Calculated properties

formula; system; functional; mean Bader charge of Ga [e]; mean Bader charge of Li [e]; mean Bader charge of Hf [e]; mean Bader charge of N [e]
cubic zinc-blende GaN with 2.08% of the cations substituted by Li and 4.17% by Hf; relaxed lattice parameters and positions (zero stress), one Ga45Hf2LiN48 SQS, no configurational averaging; r2SCAN+rVV10; 1.65; 0.87; 2.32; -1.66